Computed values

| Compound | Symmetry | System | Method | Remark | Result | experiment |
|---|---|---|---|---|---|---|
| ZnMoO<sub>4</sub> | C2/m | fluorine-on-oxygen substitution (F<sub>O</sub>) (site 3 of 5), 1/16 substitution | r2SCAN | - | energy of substitution 0.33 eV | - |
| MoPtPdNi | P4mm | (110) face, 7.7 Å thick | EV93 | - | WF 4.19 eV | - |
| Ba2LaNbO6 | C2/m | Ag substituting for Nb, 1 in 4 | r2SCAN | - | energy of substitution 11.67 eV | - |
| AuIn<sub>2</sub> | I4/mcm | - | PBEsol | - | density 10.93 g/cc; average nearest-neighbor distance ⟨d<sub>NN</sub>⟩ 2.900 angstrom; Au–neighbour distance averaged over the 10 closest atoms 2.912 angstrom | AuIn2 (Fm-3m): density 10.3 g/cm³ |
| HgSnS | P3m1 | (11-20) face, 7.9 Å thick | r2SCAN | - | average nearest-neighbor distance ⟨d<sub>NN</sub>⟩ 2.708 angstrom; vertical distance between the film's topmost and bottommost nuclei 7.774 angstrom; minimum atomic pair distance r<sub>min</sub> 2.535 angstrom | - |
| ScHfP<sub>2</sub> | I4<sub>1</sub>/amd | (110) face, 3.7 Å thick | LDA | - | WF 3.77 eV | - |
| L12 MnPt3 | Pm-3m | Ir substituting for Pt, 1 in 24 | r2SCAN | - | cell length a 3.905 angstrom; ⟨d<sub>NN</sub>⟩ (dopant site, 12-fold coordination) 2.745 angstrom; per-atom volume change ΔV/V<sub>0</sub> -0.258 % | - |
| Cs<sub>2</sub>MnCl<sub>4</sub> | C2/m | neutral interstitial oxygen (O<sub>i</sub>), 28-site supercell | HSEsol | - | calculated widest DOS gap near the Fermi level E<sub>F</sub> 4.037 eV; calculated occupied-unoccupied gap 4.037 eV; net magnetic moment of the simulation cell (spin only) 0.000 μB; highest spin moment of any atom 4.504 μB | - |
| ordered WGe<sub>0.5</sub>Si<sub>1.5</sub> | P2<sub>1</sub>/m | - | r2SCAN | - | ΔH<sub>f</sub> -0.18 eV/atom | - |
| ordered KInAs<sub>0.25</sub>P<sub>0.75</sub> | P1 | - | PBEsol | doubtful: it relaxed to a cell whose proportions differ from the given one's by over 8% | ΔH<sub>f</sub> -0.39 eV/atom | - |
| HfZr<sub>2</sub>N | Immm | (010) face, 10.9 Å thick | r2SCAN | - | WF 3.43 eV | - |
| MnTe<sub>4</sub> | P4/mcc | - | rev-vdW-DF2 | not the ground state | DOS within ~0.4 eV of E<sub>F</sub> 0.646 states/eV per atom; spin polarization near the Fermi level 41.86 %; highest spin moment of any atom 3.092 μB | - |
| ordered Ga<sub>0.125</sub>Al<sub>0.875</sub>As<sub>0.5</sub>Sb<sub>0.5</sub> | R3 | neutral aluminum monovacancy (V<sub>Al</sub>) (site 2 of 3), 32-atom cell, μ<sub>i</sub> = μ<sub>i</sub>(pure element) | r2SCAN | - | formation energy E<sub>f</sub> 2.22 eV | - |
| Ge3Si2C | P3m1 | neutral Si-on-Ge antisite (next to 1 C), 54-atom cell | r2SCAN | - | DOS within ~0.4 eV of E<sub>F</sub> 0.088 states/eV per atom | - |
| Mg<sub>5</sub>ZnGa<sub>6</sub> | Immm | indium-on-magnesium substitution (In<sub>Mg</sub>) (site 1 of 3), 1/15 substitution | HSE06 | - | DOS within ~0.4 eV of E<sub>F</sub> 0.316 states/eV per atom | - |
| Fe3Pt2 | - | (001) film, about 9 Å thick ({100} on the underlying cubic axes), with Co for the outermost Fe | r2SCAN | - | net magnetic moment μ 1.59 Bohr magnetons per atom | - |
| La5Se4S | I4/mmm | - | PET-OMAD-S (machine-learned potential) | - | lowest zone-center optical phonon frequency (negative if imaginary) 19.18 cm⁻¹ | - |
| Ti4TaNb3C8 | C2/m | neutral Ti vacancy (site 1 of 2), 48-atom cell | HSE12s | - | DOS within ~0.4 eV of E<sub>F</sub> 0.212 states/eV per atom | - |
| NiAu<sub>3</sub> | P4/mmm | (110) face, 4.1 Å thick | HSE06 | doubtful: it includes the strain energy of another functional's geometry | specific surface energy 0.76 J/m2 | - |
| RbGeF<sub>2</sub>Cl | P2<sub>1</sub>/m | tellurium-on-chlorine substitution (Te<sub>Cl</sub>), 1/6 substitution | r²SCAN+D3(BJ)-ATM | - | calculated widest DOS gap near the Fermi level E<sub>F</sub> 2.297 eV; calculated occupied-unoccupied gap 0.000 eV | - |
| MoPd<sub>4</sub> | R-3m | (10-11) face, 4.7 Å thick | HSE06 | - | calculated bandgap energy 0.00 eV | - |
| ZrNbMn<sub>4</sub> | P-3m1 | - | MACE-MPA-0 (machine-learned potential) | - | isotropic shear modulus μ (Hill approximation) 40.26 GPa; E<sub>VRH</sub> 111.6 GPa; second-order elastic constant C<sub>11</sub> 223.0 GPa; second-order elastic constant C<sub>12</sub> 148.1 GPa; second-order elastic constant C<sub>13</sub> 124.7 GPa; second-order elastic constant C<sub>33</sub> 235.9 GPa | - |
| SrAuSbTe<sub>3</sub> | P2<sub>1</sub>/m | (010) face, 11.0 Å thick | HSE06 | - | calculated bandgap energy 1.25 eV | - |
| ordered Cs<sub>0.5</sub>Rb<sub>0.5</sub>BrF<sub>6</sub> | R-3m | - | LAK | doubtful | electron band mass 3.62 m_e | - |
| In4GaAsSb4 | Imm2 | (010) surface, 9.0 Å film | r2SCAN | - | average nearest-neighbor distance ⟨d<sub>NN</sub>⟩ 2.720 angstrom; vertical distance between the film's topmost and bottommost nuclei 7.880 angstrom; minimum atomic pair distance r<sub>min</sub> 2.615 angstrom | - |
| SrZrPt2 | - | (110) film, about 10 Å thick (on the ordered crystal's own axes), with La for the outermost Sr | HSE06 | - | WF 3.15 eV | - |
| Sc<sub>15</sub>Mo<sub>3</sub>N<sub>17</sub>F | P1 | - | r²SCAN+SOC | - | DOS within ~0.4 eV of E<sub>F</sub> 0.324 states/eV per atom | - |
| ordered In<sub>0.5</sub>Ga<sub>0.5</sub>S | P2<sub>1</sub>/m | (100) face, 12.7 Å thick | PBEsol | - | specific surface energy 0.11 J/m2 | - |
| Hf2ZrO | Pnna | (100) surface, 8.3 Å film | HSE06 | - | calculated bandgap energy 0.00 eV | - |
| MgLa<sub>2</sub>Pd<sub>3</sub>As<sub>4</sub> | P-4m2 | - | r2SCAN | - | cell length a 4.407 angstrom; cell length c 10.47 angstrom | - |
| VGaO<sub>3</sub> | Cmcm | - | r2SCAN | not the ground state | ΔH<sub>f</sub> -2.28 eV/atom | - |
| eta-Ti<sub>3</sub>Cu<sub>3</sub>O | - | germanium-on-copper substitution (Ge<sub>Cu</sub>) (12-fold site), 1/12 substitution | r2SCAN | - | cell length a 11.17 angstrom; ⟨d<sub>NN</sub>⟩ (dopant site, 12-fold coordination) 2.659 angstrom; per-atom volume change ΔV/V<sub>0</sub> 0.473 % | - |